Simulation summary

Ba2Pd3Sn4Ge (P-4m2)
functional: r2SCAN
interband imaginary permittivity ε″ at 3 eV: 9.5
interband imaginary permittivity ε″ at 5 eV: 6.2

Rh3GaAl2 (P4/mmm)
functional: r2SCAN
real relative permittivity (n² − k²) at 633 nm: 1.8
Im(ε) at 633 nm: 14

KNpGeBr6 (P-31c)
functional: r²SCAN+rVV10
local magnetic moment on Np: 3.76 μ_B

CaPd6Bi4 (P-6m2)
functional: r2SCAN
⟨q_Bader⟩(Ca): 1.42 e
⟨q_Bader⟩(Pd): -0.36 e
⟨q_Bader⟩(Bi): 0.19 e

SrCuBe2F8 (C2/m)
functional: r2SCAN
mh* (∥ b): 6.6 m0

Tl5LaS4 (C2/m)
functional: r²SCAN+rVV10
electron mass parallel to the b-axis: 0.27 m0
electron effective mass in a direction tilted 20 degrees from the perpendicular to the ab plane: 0.28 m0
me* (20° from [100]): 1.1 m0

ZnCm2(SO4)2(TeO3)2 (P-1)
functional: r2SCAN
me*: 8.20 m0

ordered MgGa0.8Al0.2 (P4/mmm)
functional: r2SCAN
reflectivity for light of wavelength 450 nm: 82 %
reflectivity for light of wavelength 550 nm: 73 %
reflectivity for light of wavelength 633 nm: 76 %
reflectivity for light of wavelength 650 nm: 77 %

RhZn5 (Immm)
functional: r2SCAN
mean Rh Bader volume: 17.8 Å3
mean Zn Bader volume: 12.7 Å3

La2PtSi3 (P6/mmm)
functional: r2SCAN
⟨q_Bader⟩(La): 1.55 e
⟨q_Bader⟩(Pt): -1.76 e
⟨q_Bader⟩(Si): -0.45 e

CoAlGe (Pnma)
functional: r2SCAN
NN Co–Ge separation: 2.35 Å
NN Co–Al separation: 2.40 Å

Sc2Ti2Sn2N (I4/mmm)
functional: r2SCAN
density of states at the Fermi level: 0.68 per eV per atom